First-principles data

Compound	Space group	Method	Remark	Formation energy [eV/atom]
MoVC	Cmmm	PET-MAD-S 1.6 (machine-learned potential)	-	-0.33
GeHf3C3Sn	Pmm2	rVV10	-	-0.05
BaCuInSi2	I-4m2	DFT-r2SCAN	-	-0.25
SrRh2B2N	I4/mmm	DFT-HSE06	-	-0.86
K2Al2P2S	C2/m	LAK	doubtful: it includes the strain energy of another functional's geometry	-0.99
Mg2TaAlB8	P6/mmm	SevenNet-l3i5 (machine-learned potential)	-	-0.32
PdSe2F	C2221	MS-PBEl	-	-0.48
Ga2Al3P3Bi2	Imm2	DFT-PBEsol	-	-0.18